Simulation summary

We ran optB88-vdW on Mo substituting for Nb in NbIr (P4/mmm) (1 in 16) (remark: doubtful: it includes the strain energy of another functional's geometry) and found that its substitution energy E<sub>sub</sub> is 0.26 eV. When the (100) surface of BaPt2GeBi (P21/m) (9.5 Å film) is calculated with HSE (remark: doubtful: it includes the strain energy of another functional's geometry), the γ<sub>surf</sub> is 0.63 J/m^2. We ran vdW-DF-C09 on CoFeMnTi (F-43m) and found that its density of states within about 0.2 eV of the Fermi energy is 0.724 states/eV per atom, its mean magnitude of the group velocity on the Fermi surface is 1.668 10⁵ m/s, its spin polarization near E<sub>F</sub> is 56.80 % and its maximum spin magnetic moment on a single atom is 2.522 Bohr magnetons. We ran GGA-PBEsol on Sn substituting for Mg in Mg3RhPd2Ga3 (P-62m) (1 in 9) and found that its substitution energy E<sub>sub</sub> is 0.28 eV. When the (100) surface of Mg2CdZn2Se5 (Imm2) (8.2 Å film) is calculated with GGA-PBEsol, the electron affinity (EA) is 3.85 eV. We ran HSE on a cobalt-for-iron substitution (CoFe) in TlFe<sub>2</sub>S<sub>2</sub> (I4/mmm) (1 of 10 replaced) and found that its substitution energy E<sub>sub</sub> is -0.57 eV. We ran N12 on a neutral interstitial hydrogen atom (H<sub>i</sub>) in Ni<sub>2</sub>Pt<sub>3</sub>Y (P6/mmm) (36-atom supercell, referenced to the pure elements) (remark: doubtful: it includes the strain energy of another functional's geometry) and found that its formation energy E<sub>f</sub> is 0.51 eV. We ran r²SCAN on a cadmium-for-arsenic substitution (CdAs) in KAs<sub>4</sub>O<sub>6</sub>Br (P6/mmm) (1 of 12 replaced) and found that its unit-cell parameter a is 5.332 Å, its c lattice constant is 9.179 Å, its average bond length at the dopant site (3 nearest neighbors) is 2.192 Å and its lattice volume change on a per-atom basis is 4.183 %. When a (100)-oriented Ga<sub>2</sub>InAs<sub>3</sub> surface (C2) (6.1-Å-thick slab) is calculated with HSE, the calculated direct band gap is 0.943 eV. When a (10-10)-oriented CuHf<sub>6</sub>Te<sub>2</sub> surface (P-62m) (19.5-Å-thick slab) is calculated with r2SCAN+D3(BJ)-ATM, the work function is 3.75 eV. We ran mBEEF on a neutral antimony monovacancy (VSb) (site 2 of 2) in Al<sub>6</sub>P<sub>3</sub>AsSb<sub>2</sub> (Pm) (calculated in a cell of 24 atoms) and found that its calculated largest gap near E<sub>F</sub> is 0.340 eV and its calculated energy gap between occupied and unoccupied states is 0.340 eV. When Zn<sub>3</sub>AuCa (I4mm) is calculated with HSE03, the density of states within about 0.2 eV of the Fermi energy is 0.409 states/eV per atom. We ran HSE on a slab cut parallel to the (101) plane of Cu<sub>5</sub>AgPt<sub>4</sub> (~8 Å slab cut parallel to {501} of the tetragonal parent structure, with Co occupying the outermost Cu sites) and found that its density of states within about 0.2 eV of the Fermi energy is 0.350 states/eV per atom, its spin polarization near E<sub>F</sub> is -3.97 % and its maximum spin magnetic moment on a single atom is 2.346 Bohr magnetons. We ran GGA-PBEsol on a (0001)-oriented Ag<sub>2</sub>RhMg<sub>6</sub> surface (P-3m1) (8.7-Å-thick slab) (remark: doubtful) and found that its density of states within about 0.2 eV of the Fermi energy is 0.504 states/eV per atom. When ε-Al<sub>8</sub>Fe<sub>5</sub> is calculated with SOGGA11, the density of states within about 0.4 eV of the Fermi energy is 0.619 states/eV per atom, the spin polarization near E<sub>F</sub> is -49.10 % and the maximum spin magnetic moment on a single atom is 1.721 Bohr magnetons. We ran WC on a slab cut parallel to the (100) plane of SnNi<sub>2</sub>LaP (slab thickness of about 11 Å, indexed in the ordered cell, La atoms nearest the surface replaced with Y) and found that its density of states within about 0.2 eV of the Fermi energy is 0.699 states/eV per atom.